Calculated properties

ReMoPBi3 in Cm by PBEsol → density of states within about 0.2 eV of the Fermi energy 0.677 states/eV per atom